First-principles data

formula, space group, system, functional, volume [Å³/atom]
cesium rubidium calcium chloride (CsRbCaCl4), "I4mm, #107", "biaxial ε_∥ = -1.2%, (001) plane", AM05, 34.4